formula & symmetry & case & method & remark & result \\
\hline
hexagonal ZnNi$_{5}$ & P6/mmm & - & PBEsol+DMFT & - & computed energy band gap 0.00 eV \\
orthorhombic CuPt$_{2}$NiAl$_{4}$ & Cmmm & - & DFT (LDA) & - & N(E) within ~0.2 eV of E$_{F}$ 0.298 states/eV per atom \\
corundum-type In$_{2}$O$_{3}$ & R$\bar{3}$c & [0001], [1$\bar{1}$00] shear strain component = +2.25% & GLLB-SC & doubtful & hole effective mass (harmonic mean over directions) 1.577 m₀ \\
tetragonal Cu$_{2}$NiSn & P4/nmm & - & DFT (LDA) & - & computed energy band gap 0.00 eV \\
monoclinic Ge$_{3}$Si$_{2}$C & Cm & biaxial ε$_{∥}$ = +2%, (001) plane & DFT-r2SCAN & - & N(E) within ~0.2 eV of E$_{F}$ 0.056 states/eV per atom; total energy per atom referenced to zero strain 9.113 meV atom⁻¹; ⟨σ$_{∥}$⟩ (tension positive) 4.115 GPa \\
cubic ordered Mo$_{0.375}$W$_{0.625}$ & Im$\bar{3}$m & at the lattice parameters of Nb$_{3}$W$_{5}$ & DFT-PBEsol & - & N(E) within ~0.2 eV of E$_{F}$ 0.543 states/eV per atom \\
H4CoO2F2 & C2/m & - & DFT-r2SCAN & - & largest atomic spin magnetic moment 2.738 μ_B \\
hexagonal YAu$_{3}$Si$_{2}$ & P6/mmm & - & DFT-r2SCAN & - & formation energy from the elements -0.24 eV per atom \\
tetragonal TiCoNi$_{2}$Ge$_{2}$ & P4mm & - & LDA+SOC & - & N(E) within ~0.2 eV of E$_{F}$ 1.268 states/eV per atom; largest atomic spin magnetic moment 0.599 μ_B; maximum magnitude of the site-projected orbital moment 0.083 μ_B \\
C28H16N2 & C2/c & - & non-SCC DFTB+LJ (tight binding) & - & computed energy band gap 1.88 eV \\
orthorhombic CsNaMgCdBi$_{2}$ & Pmm2 & - & MACE-MPA-0 (machine-learned potential) & without LO-TO splitting & highest phonon wavenumber at q = 0 (without LO–TO splitting) 185 cm⁻¹ \\
trigonal InBAl$_{2}$N$_{4}$ & P3m1 & - & DFT-PBEsol & doubtful & one-third of the trace of the high-frequency dielectric tensor 5.957; polarization-averaged long-wavelength refractive index 2.441 \\